Simulation summary

HISS run on interstitial oxygen near the interfaces of SiO2 with the two polar faces of Al0.25Ga0.75N, 5.7 Å into the amorphous SiO2 from interface 2, the N face, (000-1), of Al0.25Ga0.75N against SiO2, bonded to 1 O + 1 Si at charge +1, bonded to 1 Ga + 1 Si at charge -2 (remark: one site in one model; the same calculation in HSE06 missed its lab check) finished: transition level above valence band of Al0.25Ga0.75N (+1/0) = 0.75 eV
DFT-r2SCAN run on V_Al near the Al2O3/Al0.25Ga0.75N(0001) interface, 0.8 Å into the Al0.25Ga0.75N from interface 1 (Ga-face (0001) Al0.25Ga0.75N against Al2O3), site bonded to 3 N + 1 O (remark: one site in one model; one charge is only metastable; the defect moves or rebonds away from this site; includes a wider rearrangement of the stack; not converged with the cell's size; the same calculation in HSE06 missed its lab check) finished: transition level above valence band of Al0.25Ga0.75N (+4/+3) = -0.35 eV